Simulation summary

With PET-MAD-S 1.6 (machine-learned potential), we obtain for Sc4Zn2SeS (space group No. 12) (m/n superlattice, m = 2, n = 2) a bulk modulus K of 77 GPa.